Within r2SCAN with semicore states, an O atom (bonded to 4 In at 2.06 to 2.64 Å) in underdense amorphous InGaZnO₄ of density 5.24 g/cm³ (melt-quench model no. 3, without defects) (remark: such values missed their lab check; a learned potential made the glass) is found to have an electric quadrupole coupling constant C_Q of the O-17 nucleus of 2.59 MHz.